DFT results

Ba₂Pd₄Sn₃Bi in P4̄m2; HISS; density of states N(E) averaged over approximately EF ± 0.2 eV 0.485 states/eV per atom
EuRuAs in P4/nmm; r2SCAN+D3(BJ); elastic stiffness c13 45.95 GPa; elastic stiffness c33 86.20 GPa; elastic stiffness c44 43.68 GPa; largest local spin magnetic moment μ_spin 7.019 μB; VRH Poisson's ratio 0.226; aggregate compressional wave velocity VP 4.078 km s⁻¹
Pb2NiF6 in P-3m1; PET-OMat-S (machine-learned potential); V/N 13.7 A^3/atom
HfTa₂CrC₃ in R3m; PBEsol+DMFT; largest long-lived d-shell local moment in the paramagnetic state 0.827 μB; maximum instantaneous local moment of a d shell 2.130 μB; ratio of the quasiparticle effective mass to the band mass 1.391
Ti3C2As in P63/mmc, -2% biaxial strain in the (10-10) plane; r2SCAN+D3(BJ); V/N 11.7 A^3/atom
Hf₃Ru₂Ni in I4/mmm, I4/mmm configuration, 67% heteroatomic pairs; r²SCAN; V/N 16.6 A^3/atom
B20 manganese monogermanide, under biaxial strain of +1% in the (111) plane; SevenNet-0 (machine-learned potential); V/N 13.7 A^3/atom
MgCu2TiTe4 in Amm2; r²SCAN; configurational energy (I4̄2m ordering taken as zero) 51.80 meV/atom
Ti₂SbBi in R3̄m; GGA-PBEsol; bulk modulus 90 GPa
MgZn₃S₂Se₂ in R3m; M08-HX; calculated Eg (direct) 5.023 eV
Ag₆CdGe in P4/mmm; GGA-PBEsol; density of states N(E) averaged over approximately EF ± 0.2 eV 0.285 states/eV per atom
Cd₈S₆TeSe in Pm; HSE06; calculated band-gap energy 1.89 eV
Ba2CaNbS6 in C2/m; r²SCAN; V/N 25.9 A^3/atom
CaHgAs in C2/m; HISS; electron effective mass 0.18 m_e
Pd₄Cu₃Sn₂ in C2/m, under biaxial strain of +2% in the (100) plane; GGA-PBEsol (remark: doubtful); strain energy 8.264 meV/atom
ZrMo3 in Fm-3m; PET-OMat-S (machine-learned potential); aggregate compressional wave velocity VP 5.414 km s⁻¹; shear sound speed (polycrystalline) 2.504 km s⁻¹; Debye temperature derived from elastic moduli 326.9 K
Mn₅Tl₂Al in I4/mmm; r2SCAN-L (remark: not the ground state); density of states N(E) averaged over approximately EF ± 0.2 eV 0.660 states/eV per atom; spin polarization near the Fermi level -6.65 %; largest local spin magnetic moment μ_spin 2.763 μB
Li₂HgGeS₂Se₂ in Fmm2, under biaxial strain of -1% in the (001) plane; HSE06 (remark: doubtful); hole eff. mass (directional harmonic avg.) 0.978 m_e
Pb₃STeSe in C2/m; r²SCAN (remark: doubtful); electron effective mass 0.16 m_e
MnCo2Pt8 in C2/m, -2% biaxial strain in the (100) plane; PET-OMat-S (machine-learned potential); V/N 14.5 A^3/atom
Sn2ZnO2Cl2 in C2/m; r2SCAN+rVV10; enthalpy of formation -1.45 eV/atom
U₂RuC₂ in I4/mmm; r²SCAN (remark: doubtful); elastic stiffness c44 17.30 GPa; VRH Poisson's ratio 0.392; aggregate compressional wave velocity VP 4.199 km s⁻¹; shear sound speed (polycrystalline) 1.771 km s⁻¹; Debye temperature derived from elastic moduli 242.2 K
TaNbSe in P4mm, cell parameters taken from TaNbS; HSE06+D3(BJ); density of states N(E) averaged over approximately EF ± 0.2 eV 0.282 states/eV per atom
hexagonal SrNiO3 in P63/mmc; PET-OMat-S+D3(BJ) (machine-learned potential); V/N 11.9 A^3/atom
Zn₃Pb₅Se₄Te₄ in Cm; GGA-PBEsol; electron effective mass 0.54 m_e
Mn₃Sn in Fm3̄m, uniaxial [001] strain of -4.5%; OFR2 (remark: not the ground state); magnetization M 1.75 μB per atom
Ba4ZnO5 in I4; AM05; hole eff. mass (directional harmonic avg.) 1.635 m_e
Pd₃Au₃In₂ in Pmmm, under uniaxial strain of -1.5% in the [001] direction, other dimensions fixed; TASK; optical reflectivity at a wavelength of 589 nm 61.27 %; refractive index at 589 nm 2.443; extinction coefficient at 589 nm 3.657; refractive index at 193 nm 1.454; extinction coefficient at 193 nm 1.724
Co5Al6 in Immm; LDA (VWN); calculated band-gap energy 0.00 eV
Hg₃ZnSTe₃ in R3m; GGA-PBEsol; enthalpy of formation -0.22 eV/atom
Lu2Mn2O3Se2 in I4/mmm; r²SCAN (remark: not the ground state; doubtful); enthalpy of formation -2.38 eV/atom
CdCuTiSe₄ in I4̄; r²SCAN; optical reflectivity at a wavelength of 589 nm 29.73 %; refractive index at 589 nm 3.267; extinction coefficient at 589 nm 0.624; refractive index at 193 nm 1.819; extinction coefficient at 193 nm 1.416